First-principles data

Calculations on the reaction H* + H* → H2(g) (recombinative desorption) at neighbouring atoms of two dimers in one row (Ge-H and Ge-H) on H-covered Ge(001)-2×1, strained by −1.5% in its plane (2.48 nm² surface cell) with transition-state theory on RPBE//r2SCAN+rVV10 (remark: r2SCAN+rVV10 missed its lab check on barriers) yield a log10(k/s⁻¹) at 300 °C of 2.8, a log10(k/s⁻¹) at 400 °C of 4.5 and a log10(k/s⁻¹) at 500 °C of 5.8.